Calculations on TiSiC2 in P-4m2, #115 with SCAN yield an electron effective mass m* of 0.52 m_e.